{"formula": "Re at the Σ11 symmetric tilt grain boundary of bcc Mo with boundary plane (113) and tilt axis [1-10]", "case": "Mo-site substitution, d = 2.3 Å from the GB plane, GB area per solute 0.99 nm²", "xc": "r2SCAN", "remark": "this method missed its lab check", "E_seg vs. substitutional solute in bulk Mo (E_seg < 0: segregation favored) [eV]": -0.18}